We ran GLLB-SC on cubic ZrV2O7 in Pa-3, No. 205 and found that its calculated GLLB-SC direct–fundamental gap difference is 0.02 eV.